DFT results

crystal  symmetry  case  functional  remark  result
bare TiN(100) surface  -  ordered monolayer of the carboxylic acid C11H5F17O2 (R-COOH → RCOO* + ½ H2, R = 1H,1H,2H,2H-perfluorodecyl), molecular coverage 3.2 nm⁻², 2 per periodic cell  BEEF-vdW on rev-vdW-DF2 geometries  not checked against measurements  grafting energy per molecule from the vapour onto the ungrafted surface (favourable when negative) -2.90 eV; work function of the surface without the monolayer 3.14 eV
α-Al  -  point defect Ge$_{Al}$  r2SCAN  the same calculation in PBEsol missed its lab check  Ω$_{rel}$ 1.8 Å3; dE_f/dε for biaxial strain in the (111) plane, tension positive -12 meV/%; slope of defect formation energy vs. axial tensile strain, uniaxial stress in the [100] direction -4 meV/%
bare AlN(10-10)  -  O atom (bonded to H and C; donating an H bond to N) of intact adsorbed acetic acid, coverage 1.08 per nm²  r²SCAN ΔSCF on r²SCAN+rVV10 geometries  not checked against measurements; at best metastable, as a reacted form is lower  O 1s core-electron binding energy shift (ΔCEBE) relative to the O with bonded neighbours H and C in AcOH vapour -3.84 eV; initial-state part of the O 1s shift (relative to O bonded to H and C in gaseous AcOH) -1.90 eV; final-state (screening) part of the O 1s shift (relative to O bonded to H and C in gaseous AcOH) -1.94 eV
In-doped ZnO (P63mc, 6.25% of Zn sites substituted, 2.6×10²¹ cm⁻³)  -  periodic charge-neutral doping, pristine r2SCAN lattice constants, SOC not included  r2SCAN  not checked against measurements  Fermi-surface band velocity as a fraction of the undoped band's, corrected for folding by the dopant superlattice 0.96; band-unfolding weight on the Fermi surface 88 %; In-projected weight of the band at E$_{F}$ 15 %; host band weight on the substitution site before doping (at the Fermi surface) 2.6 %
wurtzite GaN with 2.08% Li and 4.17% Zr on the cation sublattice  -  unstressed, disorder represented by a single Ga$_{45}$Zr$_{2}$LiN$_{48}$ quasirandom cell  r²SCAN+rVV10  -  ECN(Ga) 4.0; average length of bonds to Ga 1.946 Å; ECN(Zr) 4.0; average length of bonds to Zr 2.055 Å; ECN(Li) 4.0; average length of bonds to Li 2.027 Å
diamond cubic Si  Fd-3m  interstitial H, charge 0, spin 1/2, about D3d symmetry, nucleus: H with 2 Si at 1.62 Å, part of the defect, 1.62 Å from the atom with the most spin  r²SCAN on HSE06 geometries  this charge is never the stable one; probably depends on the cell's size  ¹H isotropic hyperfine coupling constant -48.9 MHz; T(¹H) (A∥ = A$_{iso}$ + 2T) 10.6 MHz; local spin population from Voronoi analysis 0.063 electrons
3C-SiC  F-43m  Cd on C's site, charge +4, no free-carrier scattering, 1e20 defects/cm³  r²SCAN + T-matrix and Boltzmann transport  this method missed its lab check on dopants that give free carriers; the defect's scattering is probably a little low  κ$_{lat}$ at 300 K with the defect modeled as a pure force-constant perturbation 228 W m-1 K-1
gaseous ZrF3  -  name: zirconium trifluoride  binary-encounter-Bethe (BEB) theory on Hartree-Fock orbitals with an ωB97M-V threshold  not checked against measurements; Hartree-Fock's electronic state may differ from DFT's  total electron-impact ionization cross section at 70 eV 6.13 Å²; total electron-impact ionization cross section at 100 eV 6.53 Å²; total electron-impact ionization cross section at 200 eV 5.95 Å²; total electron-impact ionization cross section at 500 eV 3.92 Å²; total electron-impact ionization cross section at 1000 eV 2.49 Å²
gas-phase dissociative ionization e⁻ + NHtBu → NtBu + H⁺ + 2 e⁻  -  parent molecule: tert-butylaminyl radical  PBE0-D3(BJ)//ωB97X-D3(BJ)  not checked against measurements  0 K thermochemical threshold energy 17.20 eV
elementary step CH$_{3}$CHCH$_{2}$* + * → CH$_{3}$CHCH* + H* on Mo(321)  -  -  optB88-vdW//rev-vdW-DF2  not checked against measurements  Δ$_{r}$E for separately adsorbed species -0.37 eV
(2×2)-O/Ru(0001) (1/4 ML O, hcp) with an additional 15.9 Cl nm⁻² adsorbed  -  surface area of 1.01 nm² per cell  r²SCAN+rVV10  a rebuilt layer, which a real surface needn't reach  number of cleaved back bonds in the supercell 30
solid In(C4H10NO)(Me)2 (C4H10NO has SMILES CNCCC[O-])  -  molecular crystal, space group P21, 2 formula units per primitive cell, hypothetical packing copied from the Ga analogue  r²SCAN-D4//rev-vdW-DF2  the same calculation in rev-vdW-DF2 missed its lab check on differences between like compounds; melting and decomposition are ignored; this method overstates metal-organics' vapor pressures, on average over tenfold; the real compound may be bridged, and far less volatile; a very soft mode may overstate the entropy and pressure  log10 VP (Pa, 25 °C) -2.9; log10 VP (Pa, 100 °C) 1.0; log10 VP (Pa, 150 °C) 2.8; log10 VP (Pa, 200 °C) 4.3; temperature at which the vapour pressure of the solid reaches 1 Torr 402 K